## trigonal NbS6Se6Sn4Zr [No. 156]
PET-OMAD-S (machine-learned potential) results
remark: doubtful: it includes the strain energy of another functional's geometry
energy of mixing from NbSn2S3Se3 and ZrSn2S3Se3 in the P3m1 structure: 2.583 meV/atom